Simulation summary

Mn substituting for Sc at the Σ5 (310)[001] symmetric tilt grain boundary in L12 Al$_{3}$Sc (with 0.95 solute atoms per square nanometre) was studied in r²SCAN (remark: not checked against measurements), where its segregation energy at the most favourable site relative to the corresponding bulk Al$_{3}$Sc site, negative if bound equals -0.40 eV.
Within detailed balance with unit sticking on r2SCAN+rVV10//rev-vdW-DF2, AlH2(EtCp) adsorbed on Al/Ir-terminated IrAl(110) (remark: the same calculation in rev-vdW-DF2 missed its lab check on binding energies; a bond is so stretched that an adsorbate may be little more than its pieces; a pose with a barely broken bond is lower; some starts fell apart, so it may be short-lived) is found to have a desorption rate constant at 200 °C, log10(k/s⁻¹) of -22.1, a desorption rate constant at 300 °C, log10(k/s⁻¹) of -15.1 and a desorption rate constant at 400 °C, log10(k/s⁻¹) of -10.2.